First-principles data

We ran r2SCAN on GaCuSr [P-6m2, #187] and found that its formation energy from the elements is -0.29 eV atom⁻¹.

We ran r2SCAN on RuSbAs [Pmn2_1, #31] (remark: without LO-TO splitting) and found that its ω_max(Γ) is 273 cm^-1.